Compound; Space group; Method; net magnetization [Bohr magnetons per atom]
cubic NaLiS; P213, No. 198; vdW-DF3-opt2; 0.0
hexagonal Mn2BiSb; P-6m2, No. 187; r²SCAN; 1.9
monoclinic InS; C2/m, No. 12; optB86b-vdW; 0.0
BaSi(BO3)2; R-3; HSE06; 0.0